Calculations on cesium mercury aluminum telluride (CsHgAlTe3) (No. 15) with r²SCAN yield a magnetization M of 0.0 μB/atom.

With r²SCAN, we obtain for silver zinc indium sulfide (AgZn2InS4) (No. 121) a volume of 22 Å3/atom.

With r²SCAN, we obtain for α-IrV a shear modulus of elasticity of 132 GPa and an E-modulus of 342 GPa.

Calculations on PtSi2P2 (010) (No. 15) with r²SCAN yield a vacuum work function of 5.2 eV.

Calculations on dysprosium magnesium titanium oxide (Dy2MgTiO6) (No. 160) with r²SCAN yield a volume of 13 Å3/atom.

With r²SCAN, we obtain for ordered Hf0.5Ti0.5O2 (110) (No. 60) a γ_surf of 1.1 J/m².

Calculations on the Sr-Ni compound SrNi9 (No. 2) with r²SCAN yield a calculated band gap of 0.0 eV.

Calculations on Hf4O5N2 (No. 108) with HSE06 yield a calculated band gap of 4.1 eV.

Calculations on HfGeO4 (I41/a) (temperature: 300) with r²SCAN+rVV10 yield a lattice contribution to the thermal conductivity at room temperature, maximized over direction (Boltzmann equation, r2SCAN functional) of 14.38 W/m-K, a lattice contribution to the thermal conductivity at room temperature (directional average, single isotope per element, r2SCAN + BTE) of 13.20 W/m-K, a 4-phonon to total scattering rate ratio for heat-carrying modes (phonon BTE, r2SCAN, 300 K) of 2.0 %, a phonon MFP at 50% of cumulative κ_L at room temperature from the Boltzmann transport equation with r2SCAN of 59.9 nm, an aa component of the lattice thermal conductivity tensor at room temperature (BTE with r2SCAN force constants) of 14.38 W/m-K and a lattice thermal cond. κ_latt ∥ b (T = 300 K, r2SCAN, Boltzmann eq.) of 14.38 W/m-K.

With Meep, on r²SCAN with the gap of HSE06, we obtain for rutile (TiO2) a flat-lens zone efficiency at λ = 532 nm of 65 %.

Calculations on NbTiO3N (No. 12) with r²SCAN+U with the gap of HSE06, with independent particles yield a film extinction coefficient at 248 nm of 1.52 and a Re(ñ) of the film at 248 nm of 2.84.

With r²SCAN, we obtain for ordered Mg0.3Zn0.7 (No. 194) a mass density of 5.38 g/cm³, a cohesion energy of 1.62 eV/atom and a density of states at the Fermi level of 0.308 per eV per atom.

With an independent-particle absorption spectrum (r²SCAN+rVV10, shifted to HSE06's gap), we obtain for MgP4Te (No. 7) (gap: HSE06, wavelength: 589, thickness: 500) a calculated energy of the absorption threshold above the fundamental gap of 0.00 eV, an index of refraction at 589 nm of 3.11 and a birefringence at a wavelength of 589 nm of 0.216.

Calculations on hafnium aluminum silicide (Hf5AlSi2) (No. 140) with r²SCAN yield a volume of 19 Å3/atom.

Calculations on copper tantalum oxide (CuTa2O6) (No. 14) with r²SCAN yield a mass density of 8.43 g/cm³, a ΔE vs. competing phases of 27 meV per atom and a cohesion energy of 6.64 eV/atom.

Calculations on W2Re2CN (P-6m2) with r²SCAN yield a volume of 12 Å3/atom.

With G0W0 from r²SCAN, with spin-orbit coupling where it matters, at 300 K, we obtain for calcium hafnium tin nitride (Ca2HfSnN4) (No. 166) (start: r²SCAN, carriers: electrons) a m*_DOS (electrons, G0W0) of 1.29 m_0.

Calculations on Ta8CN7 (No. 225) with r²SCAN yield a mass density of 15.09 g/cm³, a ΔE vs. competing phases of 325 meV per atom, a cohesion energy of 7.50 eV/atom and a density of states at the Fermi level of 0.40 per eV per atom.

With HSE06 with spin-orbit coupling, we obtain for Al9PbP9Te2S36 (No. 1) a CBM k-linear spin-splitting strength (HSE06+SOC) of 1.17 eV Å, an overall proportion of CBM spin polarization along one axis from HSE06 of 100 %, an E_g^dir − E_g (HSE06+SOC) of 0.17 eV, an overall proportion of VBM spin polarization along one axis from HSE06 of 92 %, a relative weight of the Rashba component in the HSE06 conduction-band-edge spin texture of 45 % and a HSE06 Rashba fraction of the VBM spin texture of 34 %.

With r²SCAN+rVV10, we obtain for ScSbS3 (Pnma) (temperature: 300) a lattice contribution to the thermal conductivity at room temperature, maximized over direction (Boltzmann equation, r2SCAN functional) of 7.77 W/m-K, a lattice contribution to the thermal conductivity at room temperature (directional average, single isotope per element, r2SCAN + BTE) of 4.12 W/m-K, a 4-phonon to total scattering rate ratio for heat-carrying modes (phonon BTE, r2SCAN, 300 K) of 5.2 %, a phonon MFP at 50% of cumulative κ_L at room temperature from the Boltzmann transport equation with r2SCAN of 38.1 nm, an aa component of the lattice thermal conductivity tensor at room temperature (BTE with r2SCAN force constants) of 2.93 W/m-K and a lattice thermal cond. κ_latt ∥ b (T = 300 K, r2SCAN, Boltzmann eq.) of 7.77 W/m-K.

With r²SCAN, we obtain for Ti3Nb2C3N2 (P-3m1) a mass density of 6.33 g/cm³, a ΔE vs. competing phases of 46 meV per atom, a cohesion energy of 7.14 eV/atom and a density of states at the Fermi level of 0.41 per eV per atom.

Calculations on niobium vanadium oxide (Nb3V5O20) (No. 75) with r²SCAN yield a shear modulus of elasticity of 42 GPa and an E-modulus of 94 GPa.

Calculations on YSiS (No. 157) with r²SCAN yield a volume of 22 Å3/atom.

Calculations on Zn6GaAlSb4Te5 (P21) with r²SCAN+rVV10 yield a heat of formation of -0.3 eV/atom.